Simulation summary

We ran PBE+D3(BJ) on ZnCdSi<sub>2</sub>O<sub>6</sub> (space group R3, no. 146) (+1.5% biaxial strain in the (0001) plane) and found that its m<sub>e</sub>* is 0.30 mₑ.
When NbGaCs<sub>4</sub>Cl<sub>12</sub> (space group R-3m, no. 166) is calculated with HSE03, the theoretical band-gap energy is 1.55 eV.